Simulation summary

| formula | theory | remark | result | observed |
|---|---|---|---|---|
| pyrochlore-type La2Zr2O7(110) grown on cubic GeTe(110) | r2SCAN+rVV10 | - | work of separation 0.489 J/m²; shortest distance across 1.85 Å; interface dipole -1.34 eV | - |
| P-3m1 CaCd2Sb2(10-11) on P42/mnm SnO2(101), fit 2 | r2SCAN+rVV10 | - | work of separation 1.18 J/m²; shortest distance across 2.21 Å; interface dipole -1.80 eV | - |
| orthorhombic YAlO3(001) grown on orthorhombic GeSe(001) | r2SCAN+rVV10 | - | work of separation 0.692 J/m²; shortest distance across 1.89 Å; interface dipole -0.170 eV | - |
| cubic LaZn(100) grown on orthorhombic GeAsSe(001) | r2SCAN+rVV10 | this method failed a lab check: work of separation | work of separation 2.24 J/m² | - |
| Im-3m V(110) on R3m InSe(0001) | r2SCAN+rVV10 | this method failed a lab check: work of separation | work of separation 2.08 J/m² | - |
| cubic HfN(100) grown on cubic LaS(100) | r2SCAN+rVV10 | - | work of separation 1.07 J/m²; shortest distance across 2.70 Å; contact potential 0.181 eV | - |
| Al(111) on Al2O3(100) (β-gallia structure) | r2SCAN+rVV10 | this method failed a lab check: a work of adhesion's change between two substrates | work of separation 0.350 J/m²; work of adhesion (at most twice the metal's surface energy) 0.351 J/m²; contact angle 131 degrees | Al on Al2O3: work of adhesion 0.95 J/m² (liquid metal, at metal's melting point) |
| B1 KI(100) grown on cubic Si(100), lattice match 3 | r2SCAN+rVV10 | - | work of separation 0.403 J/m²; shortest distance across 2.78 Å; interface dipole -1.75 eV | - |